Formula, Case, Method, Result, measured
ZnO, uniaxial strain ε = +1% along [0001], GW (G₀W₀@PBE), computed smallest direct gap 1.801 eV, "unstrained ZnO (wurtzite, P63mc): band gap = 3.37 eV"
pyrite-type RhTe2, -, GGA-PBEsol, density of states within about 0.4 eV of the Fermi level 0.616 states/eV per atom; shear modulus (Hill average) 57.43 GPa; Young's modulus (Hill average) 147.5 GPa; elastic constant C11 209.8 GPa; elastic constant C12 65.56 GPa; elastic constant C44 49.28 GPa, -